LAK on r²SCAN geometries predicts that an O atom (bonded to 3 In and 1 Zn at 2.10 to 2.18 Å) in low-density amorphous InGaZnO4 (5.53 g/cm³) (defect-free, quenched sample 3) (remark: such values missed their lab check; a learned potential made the glass; the sign means little, as η is near 1) has a C_Q (e²qQ/h) of ¹⁷O of -2.92 MHz.